Relaxed structures from a DFT study of the reaction GaCl(g) → GaCl* (adsorption of a growth species) on clean GaAs(001)-c(4×4)α

They can include metastable forms and reference structures, such as a clean host or a free molecule. Learned potentials proposed many of the starting structures, and made any amorphous part.

A slab (As35ClGa28H12), relaxed in r2SCAN+rVV10 with the first 28 atoms held:
76
Lattice="11.2954 0 0 0 11.2954 0 0 0 25" pbc="T T F"
H 0.589 0.589 6
H 6.237 0.589 6
H 2.235 2.235 6
H 7.882 2.235 6
H 5.058 5.058 6
H 10.706 5.058 6
H 0.589 6.237 6
H 6.237 6.237 6
H 2.235 7.882 6
H 7.882 7.882 6
H 5.058 10.706 6
H 10.706 10.706 6
As 1.412 1.412 6.994
As 7.06 1.412 6.994
As 4.236 4.236 6.994
As 9.883 4.236 6.994
As 1.412 7.06 6.994
As 7.06 7.06 6.994
As 4.236 9.883 6.994
As 9.883 9.883 6.994
Ga 2.824 0 8.406
Ga 8.472 0 8.406
Ga 0 2.824 8.406
Ga 5.648 2.824 8.406
Ga 2.824 5.648 8.406
Ga 8.472 5.648 8.406
Ga 0 8.472 8.406
Ga 5.648 8.472 8.406
As 9.872 1.437 9.814
As 4.236 1.459 9.822
As 1.459 4.236 9.822
As 7.095 4.204 9.811
As 4.204 7.095 9.811
As 9.889 7.106 9.823
As 1.437 9.872 9.814
As 7.106 9.889 9.823
Ga 0.015 0.015 11.214
Ga 5.704 0.06 11.213
Ga 5.624 5.624 11.166
Ga 0.06 5.704 11.214
Ga 2.907 2.907 11.268
Ga 8.549 2.881 11.26
Ga 2.881 8.549 11.26
Ga 8.594 8.594 11.259
As 7.088 7.088 12.448
As 1.455 1.455 12.572
As 9.99 4.267 12.623
As 4.267 9.99 12.622
As 7.133 1.462 12.678
As 1.463 7.133 12.679
As 4.277 4.277 12.753
As 9.964 9.964 12.769
Ga 8.442 5.674 13.851
Ga 5.673 8.442 13.851
Ga 2.821 0.092 14.052
Ga 0.093 2.822 14.053
Ga 5.711 2.823 14.143
Ga 2.821 5.71 14.144
Ga 8.643 0.223 14.186
Ga 0.222 8.643 14.186
As 9.837 7.094 15.288
As 7.093 9.836 15.288
As 7.12 4.393 15.475
As 4.393 7.119 15.476
As 4.253 1.422 15.561
As 1.423 4.251 15.563
As 10.174 1.408 15.699
As 1.409 10.175 15.698
Ga 9.272 3.567 16.133
Ga 3.569 9.272 16.135
Ga 6.416 6.415 16.718
As 10.871 5.377 16.801
As 8.2 8.2 16.832
As 5.379 10.87 16.803
Ga 1.986 1.974 17.15
Cl 5.894 5.891 18.77

A slab (As35ClGa28H12), relaxed in r2SCAN+rVV10 with the first 28 atoms held:
76
Lattice="11.2954 0 0 0 11.2954 0 0 0 25" pbc="T T F"
H 0.589 0.589 6
H 6.237 0.589 6
H 2.235 2.235 6
H 7.882 2.235 6
H 5.058 5.058 6
H 10.706 5.058 6
H 0.589 6.237 6
H 6.237 6.237 6
H 2.235 7.882 6
H 7.882 7.882 6
H 5.058 10.706 6
H 10.706 10.706 6
As 1.412 1.412 6.994
As 7.06 1.412 6.994
As 4.236 4.236 6.994
As 9.883 4.236 6.994
As 1.412 7.06 6.994
As 7.06 7.06 6.994
As 4.236 9.883 6.994
As 9.883 9.883 6.994
Ga 2.824 0 8.406
Ga 8.472 0 8.406
Ga 0 2.824 8.406
Ga 5.648 2.824 8.406
Ga 2.824 5.648 8.406
Ga 8.472 5.648 8.406
Ga 0 8.472 8.406
Ga 5.648 8.472 8.406
As 4.225 1.457 9.817
As 9.866 1.457 9.821
As 1.456 4.225 9.817
As 7.089 4.223 9.809
As 4.222 7.089 9.809
As 9.884 7.096 9.817
As 1.455 9.869 9.821
As 7.096 9.883 9.817
Ga 0.021 0.024 11.194
Ga 5.672 0.035 11.207
Ga 5.607 5.609 11.198
Ga 0.035 5.672 11.207
Ga 8.576 8.577 11.241
Ga 2.929 2.929 11.273
Ga 8.557 2.935 11.263
Ga 2.933 8.559 11.262
As 7.079 7.08 12.466
As 1.467 1.466 12.551
As 7.065 1.523 12.578
As 1.521 7.066 12.578
As 9.963 4.301 12.713
As 4.302 9.962 12.712
As 9.955 9.955 12.716
As 4.275 4.275 12.797
Ga 8.509 0.218 13.989
Ga 8.374 5.72 13.968
Ga 5.718 8.374 13.971
Ga 0.217 8.51 13.99
Ga 2.894 0.214 14.064
Ga 0.216 2.892 14.065
Ga 5.698 2.775 14.191
Ga 2.775 5.7 14.191
As 9.902 7.165 15.302
As 7.166 9.903 15.302
As 9.994 1.461 15.469
As 1.46 9.995 15.47
As 7.017 4.413 15.561
As 4.409 7.018 15.563
As 4.228 1.468 15.681
As 1.47 4.229 15.68
Ga 9.197 3.647 16.179
Ga 3.642 9.198 16.181
Ga 10.733 10.736 16.736
As 10.89 5.395 16.796
As 8.892 8.892 16.803
As 5.393 10.888 16.798
Ga 6.481 6.484 17.189
Cl 11.169 11.173 18.816

A slab (As35ClGa28H12), relaxed in r2SCAN+rVV10 with the first 28 atoms held:
76
Lattice="11.2954 0 0 0 11.2954 0 0 0 25" pbc="T T F"
H 0.589 0.589 6
H 6.237 0.589 6
H 2.235 2.235 6
H 7.882 2.235 6
H 5.058 5.058 6
H 10.706 5.058 6
H 0.589 6.237 6
H 6.237 6.237 6
H 2.235 7.882 6
H 7.882 7.882 6
H 5.058 10.706 6
H 10.706 10.706 6
As 1.412 1.412 6.994
As 7.06 1.412 6.994
As 4.236 4.236 6.994
As 9.883 4.236 6.994
As 1.412 7.06 6.994
As 7.06 7.06 6.994
As 4.236 9.883 6.994
As 9.883 9.883 6.994
Ga 2.824 0 8.406
Ga 8.472 0 8.406
Ga 0 2.824 8.406
Ga 5.648 2.824 8.406
Ga 2.824 5.648 8.406
Ga 8.472 5.648 8.406
Ga 0 8.472 8.406
Ga 5.648 8.472 8.406
As 9.856 1.442 9.813
As 4.234 1.463 9.814
As 1.462 4.234 9.815
As 7.098 4.218 9.823
As 4.219 7.097 9.824
As 9.882 7.103 9.821
As 1.441 9.856 9.811
As 7.103 9.883 9.822
Ga 5.699 0.062 11.198
Ga 0.061 5.698 11.199
Ga 5.669 5.667 11.206
Ga 11.29 11.29 11.179
Ga 2.933 2.933 11.263
Ga 8.545 2.888 11.274
Ga 2.885 8.543 11.272
Ga 8.556 8.556 11.263
As 1.445 1.443 12.49
As 9.995 4.276 12.631
As 7.107 7.102 12.579
As 4.272 9.996 12.626
As 7.087 1.488 12.672
As 4.318 4.316 12.744
As 1.484 7.087 12.672
As 9.935 9.933 12.738
Ga 5.687 8.541 13.942
Ga 2.901 0.22 13.978
Ga 0.22 2.899 13.977
Ga 8.551 5.699 13.956
Ga 8.43 0.028 14.099
Ga 0.022 8.424 14.105
Ga 5.612 2.779 14.181
Ga 2.775 5.607 14.175
As 9.937 1.523 15.416
As 1.523 9.938 15.414
As 7.17 4.332 15.543
As 9.957 6.945 15.543
As 4.326 7.165 15.537
As 6.936 9.956 15.516
As 3.963 1.669 15.632
As 1.679 3.95 15.627
Ga 9.392 3.705 16.312
Ga 6.58 6.586 16.28
Ga 3.703 9.386 16.308
Ga 0.423 0.422 16.54
As 8.231 8.259 16.81
As 11.215 5.181 16.86
As 5.196 11.199 16.858
Cl 1.033 1.029 18.494

A slab (As35ClGa28H12), relaxed in r2SCAN+rVV10 with the first 28 atoms held:
76
Lattice="11.2954 0 0 0 11.2954 0 0 0 25" pbc="T T F"
H 0.589 0.589 6
H 6.237 0.589 6
H 2.235 2.235 6
H 7.882 2.235 6
H 5.058 5.058 6
H 10.706 5.058 6
H 0.589 6.237 6
H 6.237 6.237 6
H 2.235 7.882 6
H 7.882 7.882 6
H 5.058 10.706 6
H 10.706 10.706 6
As 1.412 1.412 6.994
As 7.06 1.412 6.994
As 4.236 4.236 6.994
As 9.883 4.236 6.994
As 1.412 7.06 6.994
As 7.06 7.06 6.994
As 4.236 9.883 6.994
As 9.883 9.883 6.994
Ga 2.824 0 8.406
Ga 8.472 0 8.406
Ga 0 2.824 8.406
Ga 5.648 2.824 8.406
Ga 2.824 5.648 8.406
Ga 8.472 5.648 8.406
Ga 0 8.472 8.406
Ga 5.648 8.472 8.406
As 9.876 1.437 9.815
As 4.233 1.462 9.822
As 1.46 4.232 9.818
As 7.096 4.206 9.817
As 4.207 7.093 9.813
As 9.885 7.105 9.823
As 1.432 9.878 9.813
As 7.106 9.884 9.82
Ga 0.031 0.034 11.224
Ga 5.699 0.052 11.204
Ga 5.622 5.622 11.178
Ga 0.048 5.69 11.203
Ga 2.874 8.548 11.248
Ga 2.907 2.912 11.276
Ga 8.55 2.877 11.261
Ga 8.595 8.596 11.26
As 7.082 7.097 12.463
As 1.469 1.467 12.601
As 10.02 4.227 12.636
As 1.465 7.11 12.648
As 4.236 10.006 12.615
As 7.128 1.454 12.665
As 4.279 4.278 12.767
As 9.962 9.983 12.757
Ga 8.467 5.648 13.814
Ga 5.644 8.485 13.836
Ga 2.901 0.172 14.092
Ga 5.639 2.726 14.139
Ga 0.167 2.841 14.136
Ga 2.75 5.65 14.149
Ga 0.228 8.636 14.116
Ga 8.656 0.255 14.184
As 9.844 7.099 15.254
As 7.079 9.872 15.269
As 4.304 7.174 15.446
As 7.144 4.295 15.463
As 1.459 10.125 15.612
As 10.188 1.394 15.723
As 4.234 1.456 15.688
As 1.473 4.242 15.687
Ga 9.35 3.582 16.154
Ga 6.472 6.487 16.166
Ga 3.578 9.257 16.502
As 10.898 5.44 16.792
As 8.177 8.19 16.769
As 5.441 10.916 16.825
Ga 0.494 8.973 17.838
Cl 2.919 8.699 18.666

A slab (As35ClGa28H12), relaxed in r2SCAN+rVV10 with the first 28 atoms held:
76
Lattice="11.2954 0 0 0 11.2954 0 0 0 25" pbc="T T F"
H 0.589 0.589 6
H 6.237 0.589 6
H 2.235 2.235 6
H 7.882 2.235 6
H 5.058 5.058 6
H 10.706 5.058 6
H 0.589 6.237 6
H 6.237 6.237 6
H 2.235 7.882 6
H 7.882 7.882 6
H 5.058 10.706 6
H 10.706 10.706 6
As 1.412 1.412 6.994
As 7.06 1.412 6.994
As 4.236 4.236 6.994
As 9.883 4.236 6.994
As 1.412 7.06 6.994
As 7.06 7.06 6.994
As 4.236 9.883 6.994
As 9.883 9.883 6.994
Ga 2.824 0 8.406
Ga 8.472 0 8.406
Ga 0 2.824 8.406
Ga 5.648 2.824 8.406
Ga 2.824 5.648 8.406
Ga 8.472 5.648 8.406
Ga 0 8.472 8.406
Ga 5.648 8.472 8.406
As 9.878 1.433 9.812
As 4.232 1.461 9.819
As 1.458 4.236 9.82
As 7.093 4.209 9.813
As 4.208 7.095 9.813
As 9.883 7.107 9.825
As 1.435 9.877 9.814
As 7.109 9.88 9.824
Ga 0.033 0.03 11.227
Ga 5.698 0.051 11.198
Ga 8.552 2.88 11.247
Ga 5.626 5.63 11.175
Ga 0.046 5.696 11.211
Ga 2.904 2.906 11.271
Ga 2.874 8.544 11.253
Ga 8.601 8.598 11.274
As 7.1 7.079 12.479
As 1.453 1.483 12.598
As 7.13 1.453 12.646
As 10.023 4.216 12.626
As 4.237 10.008 12.619
As 1.45 7.131 12.664
As 4.262 4.297 12.751
As 9.974 9.98 12.772
Ga 8.521 5.645 13.832
Ga 5.66 8.479 13.832
Ga 2.815 0.129 14.082
Ga 0.113 2.825 14.149
Ga 5.66 2.772 14.084
Ga 2.708 5.638 14.144
Ga 8.682 0.287 14.171
Ga 0.245 8.659 14.178
As 9.88 7.072 15.292
As 7.125 9.862 15.255
As 7.189 4.277 15.456
As 4.305 7.137 15.472
As 4.236 1.471 15.61
As 10.177 1.406 15.717
As 1.445 4.225 15.676
As 1.393 10.197 15.716
Ga 3.573 9.342 16.131
Ga 6.507 6.475 16.151
Ga 9.3 3.511 16.547
As 10.926 5.425 16.846
As 8.193 8.178 16.779
As 5.436 10.918 16.755
Ga 6.094 2.58 17.756
Cl 8.504 3.107 18.698

A slab (As35ClGa28H12), relaxed in r2SCAN+rVV10 with the first 28 atoms held:
76
Lattice="11.2954 0 0 0 11.2954 0 0 0 25" pbc="T T F"
H 0.589 0.589 6
H 6.237 0.589 6
H 2.235 2.235 6
H 7.882 2.235 6
H 5.058 5.058 6
H 10.706 5.058 6
H 0.589 6.237 6
H 6.237 6.237 6
H 2.235 7.882 6
H 7.882 7.882 6
H 5.058 10.706 6
H 10.706 10.706 6
As 1.412 1.412 6.994
As 7.06 1.412 6.994
As 4.236 4.236 6.994
As 9.883 4.236 6.994
As 1.412 7.06 6.994
As 7.06 7.06 6.994
As 4.236 9.883 6.994
As 9.883 9.883 6.994
Ga 2.824 0 8.406
Ga 8.472 0 8.406
Ga 0 2.824 8.406
Ga 5.648 2.824 8.406
Ga 2.824 5.648 8.406
Ga 8.472 5.648 8.406
Ga 0 8.472 8.406
Ga 5.648 8.472 8.406
As 9.877 1.435 9.814
As 4.235 1.458 9.82
As 1.46 4.233 9.819
As 7.096 4.208 9.814
As 4.208 7.094 9.813
As 9.88 7.109 9.824
As 1.433 9.878 9.812
As 7.107 9.883 9.825
Ga 0.03 0.033 11.226
Ga 5.695 0.046 11.21
Ga 5.628 5.626 11.174
Ga 0.051 5.699 11.199
Ga 2.879 8.552 11.248
Ga 2.905 2.904 11.271
Ga 8.546 2.874 11.254
Ga 8.598 8.601 11.273
As 7.078 7.098 12.478
As 1.483 1.451 12.597
As 10.01 4.237 12.621
As 1.454 7.131 12.648
As 4.215 10.022 12.626
As 7.13 1.451 12.663
As 4.295 4.264 12.751
As 9.979 9.974 12.773
Ga 8.479 5.661 13.829
Ga 5.647 8.521 13.83
Ga 2.826 0.114 14.15
Ga 5.636 2.71 14.141
Ga 0.136 2.815 14.086
Ga 2.765 5.655 14.088
Ga 8.66 0.249 14.177
Ga 0.286 8.683 14.17
As 9.86 7.124 15.255
As 7.073 9.879 15.292
As 7.138 4.301 15.468
As 4.28 7.184 15.458
As 1.467 4.236 15.619
As 4.226 1.447 15.675
As 10.197 1.396 15.717
As 1.407 10.175 15.718
Ga 9.344 3.578 16.133
Ga 6.482 6.503 16.152
Ga 3.517 9.302 16.539
As 10.91 5.437 16.761
As 8.18 8.192 16.779
As 5.429 10.926 16.843
Ga 2.673 6.12 17.757
Cl 3.126 8.503 18.701

A slab (As35ClGa28H12), relaxed in r2SCAN+rVV10 with the first 28 atoms held:
76
Lattice="11.2954 0 0 0 11.2954 0 0 0 25" pbc="T T F"
H 0.589 0.589 6
H 6.237 0.589 6
H 2.235 2.235 6
H 7.882 2.235 6
H 5.058 5.058 6
H 10.706 5.058 6
H 0.589 6.237 6
H 6.237 6.237 6
H 2.235 7.882 6
H 7.882 7.882 6
H 5.058 10.706 6
H 10.706 10.706 6
As 1.412 1.412 6.994
As 7.06 1.412 6.994
As 4.236 4.236 6.994
As 9.883 4.236 6.994
As 1.412 7.06 6.994
As 7.06 7.06 6.994
As 4.236 9.883 6.994
As 9.883 9.883 6.994
Ga 2.824 0 8.406
Ga 8.472 0 8.406
Ga 0 2.824 8.406
Ga 5.648 2.824 8.406
Ga 2.824 5.648 8.406
Ga 8.472 5.648 8.406
Ga 0 8.472 8.406
Ga 5.648 8.472 8.406
As 9.878 1.433 9.813
As 4.232 1.46 9.818
As 1.462 4.232 9.822
As 7.093 4.207 9.813
As 4.207 7.096 9.817
As 9.884 7.106 9.82
As 1.437 9.876 9.814
As 7.105 9.885 9.822
Ga 0.034 0.031 11.223
Ga 5.691 0.049 11.203
Ga 8.548 2.874 11.248
Ga 5.622 5.622 11.179
Ga 0.052 5.699 11.204
Ga 2.912 2.907 11.277
Ga 2.877 8.549 11.26
Ga 8.596 8.596 11.259
As 7.097 7.083 12.463
As 1.466 1.47 12.6
As 7.112 1.464 12.649
As 10.006 4.236 12.616
As 4.228 10.02 12.634
As 1.455 7.127 12.664
As 4.279 4.278 12.768
As 9.983 9.962 12.757
Ga 8.484 5.644 13.834
Ga 5.648 8.468 13.815
Ga 2.841 0.166 14.132
Ga 8.639 0.229 14.118
Ga 0.171 2.899 14.093
Ga 2.727 5.638 14.139
Ga 5.652 2.748 14.15
Ga 0.254 8.655 14.181
As 9.872 7.08 15.268
As 7.1 9.845 15.255
As 7.176 4.304 15.446
As 4.296 7.145 15.463
As 10.128 1.457 15.616
As 4.242 1.468 15.684
As 1.456 4.234 15.688
As 1.393 10.188 15.719
Ga 6.487 6.472 16.165
Ga 3.58 9.35 16.154
Ga 9.258 3.578 16.5
As 10.917 5.442 16.825
As 8.191 8.175 16.77
As 5.437 10.896 16.794
Ga 8.939 0.497 17.84
Cl 8.7 2.922 18.668

A slab (As35ClGa28H12), relaxed in r2SCAN+rVV10 with the first 28 atoms held:
76
Lattice="11.2954 0 0 0 11.2954 0 0 0 25" pbc="T T F"
H 0.589 0.589 6
H 6.237 0.589 6
H 2.235 2.235 6
H 7.882 2.235 6
H 5.058 5.058 6
H 10.706 5.058 6
H 0.589 6.237 6
H 6.237 6.237 6
H 2.235 7.882 6
H 7.882 7.882 6
H 5.058 10.706 6
H 10.706 10.706 6
As 1.412 1.412 6.994
As 7.06 1.412 6.994
As 4.236 4.236 6.994
As 9.883 4.236 6.994
As 1.412 7.06 6.994
As 7.06 7.06 6.994
As 4.236 9.883 6.994
As 9.883 9.883 6.994
Ga 2.824 0 8.406
Ga 8.472 0 8.406
Ga 0 2.824 8.406
Ga 5.648 2.824 8.406
Ga 2.824 5.648 8.406
Ga 8.472 5.648 8.406
Ga 0 8.472 8.406
Ga 5.648 8.472 8.406
As 9.876 1.436 9.813
As 4.233 1.459 9.821
As 1.46 4.234 9.82
As 7.096 4.205 9.812
As 4.205 7.097 9.814
As 9.884 7.107 9.824
As 1.436 9.875 9.813
As 7.105 9.885 9.822
Ga 0.032 0.031 11.219
Ga 5.699 0.052 11.209
Ga 5.624 5.623 11.168
Ga 0.048 5.694 11.207
Ga 2.903 2.904 11.272
Ga 8.55 2.879 11.257
Ga 2.879 8.551 11.259
Ga 8.598 8.601 11.262
As 7.091 7.087 12.457
As 1.456 1.47 12.595
As 10.018 4.228 12.628
As 4.231 10.02 12.633
As 7.128 1.457 12.663
As 1.457 7.125 12.663
As 4.283 4.273 12.751
As 9.972 9.979 12.763
Ga 8.473 5.634 13.818
Ga 5.656 8.476 13.822
Ga 2.836 0.168 14.119
Ga 5.643 2.737 14.135
Ga 0.103 2.808 14.127
Ga 2.755 5.644 14.121
Ga 8.671 0.264 14.174
Ga 0.272 8.686 14.157
As 9.831 7.141 15.225
As 7.094 9.866 15.258
As 7.149 4.314 15.436
As 4.296 7.145 15.466
As 1.469 4.207 15.628
As 10.161 1.41 15.721
As 4.23 1.472 15.676
As 1.395 10.194 15.714
Ga 3.583 9.357 16.131
Ga 6.488 6.489 16.174
Ga 9.205 3.504 16.438
As 10.899 5.411 16.665
As 8.18 8.199 16.779
As 5.42 10.898 16.794
Cl 8.837 3.4 18.782
Ga 0.018 3.918 18.883
